Calculated properties

1. La4SiPTe2 (space group P2/m): r2SCAN+rVV10 permittivity at 633 nm (ε1) 6.4, permittivity at 633 nm (ε2) 5.1
2. Yb2Cu2In (space group P4/mbm): r2SCAN meta-GGA permittivity at 633 nm (ε1) -9.3, permittivity at 633 nm (ε2) 15
3. DyPt4In (space group F-43m): r2SCAN meta-GGA permittivity at 633 nm (ε1) 8.1, permittivity at 633 nm (ε2) 26
4. AgAu6Zn6 (space group P6/mmm): r2SCAN meta-GGA permittivity at 633 nm (ε1) -20, permittivity at 633 nm (ε2) 19
5. Ba2InGa2Sb4 (space group C2/m): r2SCAN+rVV10 permittivity at 633 nm (ε1) 9.2, permittivity at 633 nm (ε2) 16
6. In2MoTeO8 (space group Cmmm): r2SCAN meta-GGA permittivity at 633 nm (ε1) 3.1, permittivity at 633 nm (ε2) 0.99
7. La4InSnN (space group Cmcm): r2SCAN meta-GGA permittivity at 633 nm (ε1) 2.1, permittivity at 633 nm (ε2) 13
8. La2InSn5 (space group Pbam): r2SCAN meta-GGA permittivity at 633 nm (ε1) -16, permittivity at 633 nm (ε2) 21
9. CsV3F9 (space group P6/mmm): r2SCAN+U permittivity at 633 nm (ε1) 2.0, permittivity at 633 nm (ε2) 0.02
10. Ca2IrPd3Sb4 (space group P-4m2): r2SCAN meta-GGA permittivity at 633 nm (ε1) -6.3, permittivity at 633 nm (ε2) 8.6
11. YMgPdCu (space group F-43m): r2SCAN meta-GGA permittivity at 633 nm (ε1) -8.9, permittivity at 633 nm (ε2) 4.2
12. SrPd2InSn (space group P21/m): r2SCAN meta-GGA permittivity at 633 nm (ε1) -10, permittivity at 633 nm (ε2) 9.1
13. Sc2Pd6Ga (space group R-3m): r2SCAN meta-GGA permittivity at 633 nm (ε1) 0.92, permittivity at 633 nm (ε2) 28
14. Ag9Ga2Sn (space group P4/mmm): r2SCAN meta-GGA permittivity at 633 nm (ε1) -20, permittivity at 633 nm (ε2) 5.3
15. Mg3Au5 (space group P4/mmm): r2SCAN meta-GGA permittivity at 633 nm (ε1) -20, permittivity at 633 nm (ε2) 10
16. Mg3Cu2Al (space group Fd-3m): r2SCAN meta-GGA permittivity at 633 nm (ε1) -29, permittivity at 633 nm (ε2) 27
17. SrMg9Pd2 (space group I41/amd): r2SCAN meta-GGA permittivity at 633 nm (ε1) -15, permittivity at 633 nm (ε2) 10
18. La2C2F (space group C2/c): r2SCAN meta-GGA permittivity at 633 nm (ε1) 3.7, permittivity at 633 nm (ε2) 8.8
19. W5Mn (space group Cmmm): r2SCAN meta-GGA permittivity at 633 nm (ε1) -4.2, permittivity at 633 nm (ε2) 27
20. TiNbRhAu (space group P4mm): r2SCAN meta-GGA permittivity at 633 nm (ε1) -5.6, permittivity at 633 nm (ε2) 23
21. Fe3Ge (space group Pm-3n): r2SCAN meta-GGA permittivity at 633 nm (ε1) -4.1, permittivity at 633 nm (ε2) 30
22. Mg3CuZn2 (space group Cmcm): r2SCAN meta-GGA permittivity at 633 nm (ε1) -27, permittivity at 633 nm (ε2) 20
23. KI4 (space group P1): r2SCAN+rVV10 permittivity at 633 nm (ε1) -1.8, permittivity at 633 nm (ε2) 2.0
24. HfZnAl (space group P63/mmc): r2SCAN meta-GGA permittivity at 633 nm (ε1) 4.9, permittivity at 633 nm (ε2) 19